compound, symmetry, case, functional, remark, result
wurtzite GaN, P63mc, "Mg substituting for Ga complexed with Si substituting for Ga (MgGa–SiGa), charge 0, C1 symmetry, local vibrational mode: the 4th highest of 9, mainly a stretch of N-Si", r2SCAN, may lie within the host's longitudinal optical band, fractional contribution to the kinetic energy of the mode from one nitrogen atom located 1.79 Å from the defect silicon 0.45; fraction of the mode's kinetic energy localized on the defect's Si atom 0.17
zincblende InP, F-43m, "C substituting for P complexed with a P-on-In antisite defect (CP–PIn), charge +1, C3v symmetry, local vibrational mode: the 6th highest of 8 found about its light atoms, mostly of atoms other than the defect's P and C, 2-fold degenerate, in a phonon gap", r2SCAN, further local modes may be missing, highest proportion of the mode's vibrational kinetic energy localised on any one of the 3 P neighbours 2.33 Å from the P of the defect 0.28; proportion of the mode's vibrational kinetic energy localised on one P neighbour 2.33 Å from the P of the defect (2nd highest of 3 such neighbours) 0.28; 3rd largest fractional contribution to the kinetic energy of the mode among the 3 phosphorus atoms 2.33 Å from the defect's phosphorus atom 0.28